Calculated properties

crystal; symmetry; case; method; remark; result
CoAgK2Cl6; P-3m1; -; PBEsol; doubtful; "mean electronic dielectric constant ε∞ 3.481; mean long-wavelength refractive index 1.866"
PtIn4; Im-3m; -; r2SCAN; -; volume per atom 25.1 Å3/atom
AlZn3La12; P4/mmm; -; PET-MAD-S 1.6 (machine-learned potential); -; softest optical mode frequency at q = 0 (negative if unstable) -60.22 cm^-1
SnHfS2Se2; Cm; -; HSE06+D3(BJ); doubtful; calculated bandgap energy 0.42 eV
Hg2Cs2Se3; C2/m; -; HSE06; -; "density ρ 5.882 g/cm3; average nearest-neighbor distance ⟨dNN⟩ 2.894 Å; a 15.27 Å; lattice constant b 4.498 Å; unit-cell parameter c 9.188 Å; conventional-cell β 126.0 degrees"
YSbCu2Te4; P2/m; -; r2SCAN; -; "density ρ 6.147 g/cm3; average nearest-neighbor distance ⟨dNN⟩ 2.720 Å; a 7.042 Å; lattice constant b 4.368 Å; unit-cell parameter c 7.469 Å; conventional-cell β 94.22 degrees"
Ga6InAs7; R3m; -2.4% biaxial strain in the (0001) plane; GW (G0W0@r2SCAN); -; calculated bandgap energy 1.17 eV
NiCo2RuGe2; P3m1; -; HSE06; -; "electronic DOS in a window of about ±0.2 eV centered on the Fermi energy 0.233 states/eV per atom; electron spin polarization in an energy window around EF 28.83 %; maximum atom-resolved spin moment 1.990 μ_B"